formula  case  method  remark  +3/+2 CTL referenced to the VBM of amorphous InGaZnO4 [eV]  +2/+1 CTL referenced to the VBM of amorphous InGaZnO4 [eV]
N replacing O near the interface of an amorphous SiO2 layer on amorphous InGaZnO4  1.3 Å into the amorphous InGaZnO4 from interface 1, at a site bonded to 1 Ga + 2 In  HISS  one site in one model; a metastable level in HSE06; includes a wider rearrangement of the stack; not converged with the cell's size; the same calculation in HSE06 missed its lab check  2.52  2.41